Computed values

TaC in Fm-3m, Ar trapped at a vacancy of Ta, Ar next to 6 C and 12 Ta, including the vacancy's formation, Ar taken from Ar gas, removed Ta referred to the pure element by PBEsol on rescaled r2SCAN geometries (remark: not checked against measurements) -> solution energy E_sol excluding zero-point energy 11.70 eV, energy of dissolution (r2SCAN ZPVE included) 11.76 eV
amorphous Si3N4 with one added Zr atom, charge q = +2, E_F − E_VBM = E_g/2, mean of the per-cell minimum-energy sites by r2SCAN+rVV10 on r2SCAN geometries (remark: not checked against measurements; a learned potential made the glass; the guest binds to a flaw of the glass in some cells) -> formation energy in the Zr-rich limit (bulk Zr reference) 0.08 eV, E_sol (ref. free Zr atom) -5.88 eV
titanium disilicide in Cmcm, Rh_i defect by PBEsol on r2SCAN geometries (remark: not checked against measurements) -> Rh defect formation energy (reference: elemental bulk Rh) 0.60 eV
zirconium carbide in Fm-3m, Re_Zr defect, rich limits from the elemental reference phases or the onset of spontaneous vacancy formation, neglecting secondary compound phases by optB86b-vdW on r2SCAN geometries (remark: not checked against measurements) -> defect formation energy of dissolved Re, Zr-rich chemical potentials, bulk Re reference 2.26 eV, defect formation energy of dissolved Re, C-rich chemical potentials, bulk Re reference 1.07 eV
an extra Ta atom in amorphous Ru70Ta30, relaxed from the largest voids, mean over sites by RPBE on r2SCAN geometries (remark: not checked against measurements; a learned potential made the glass) -> formation energy in the Ta-rich limit (bulk Ta reference) -0.30 eV
MoC in P-6m2, Rh on C's site by optB86b-vdW on r2SCAN geometries (remark: not checked against measurements) -> solution energy of Rh relative to bulk Rh and diamond 6.38 eV
rhodium silicide in Pnma, K_Si defect, rich limits from the elemental reference phases or the onset of spontaneous vacancy formation, neglecting secondary compound phases by PBEsol on r2SCAN geometries (remark: not checked against measurements) -> defect formation energy of dissolved K, Rh-rich chemical potentials, bulk K reference 4.04 eV, defect formation energy of dissolved K, Si-rich chemical potentials, bulk K reference 5.81 eV
dinickel silicide in Pnma, Pt_Si defect, rich limits from the elemental reference phases or the onset of spontaneous vacancy formation, neglecting secondary compound phases by optB86b-vdW on r2SCAN geometries (remark: not checked against measurements) -> defect formation energy of dissolved Pt, Ni-rich chemical potentials, bulk Pt reference 0.14 eV, defect formation energy of dissolved Pt, Si-rich chemical potentials, bulk Pt reference 1.75 eV
tantalum hemicarbide in P-3m1, Fe_Ta defect by optB86b-vdW on r2SCAN geometries (remark: not checked against measurements) -> Fe impurity formation energy, referenced to bulk Fe and bulk Ta 2.23 eV
an extra Ge atom in amorphous Ir45Ta55, relaxed from the largest voids, mean over sites by r2SCAN (remark: not checked against measurements; a learned potential made the glass) -> formation energy in the Ge-rich limit (bulk Ge reference) -0.11 eV
TiB2 in P6/mmm, Ge on Ti's site by RPBE on r2SCAN geometries (remark: not checked against measurements; may not be converged with the cell's size) -> Ge impurity formation energy, referenced to bulk Ge and bulk Ti 6.90 eV
Nb2N in P-31m, Mn on Nb's site by PBEsol on r2SCAN geometries (remark: not checked against measurements) -> Mn impurity formation energy, referenced to bulk Mn and bulk Nb 1.80 eV